Within PBEsol, silicon-site manganese in 3C-SiC (F-43m, no. 216) (charge +1, 2 unpaired electrons) (remark: from a small supercell, whose images affect the defect strongly) is found to have a manganese–carbon distance for the 4 closest carbon neighbors of 1.89 Å and a Mn–C stretching force constant for the 4 nearest C neighbors of 10.3 eV/Å².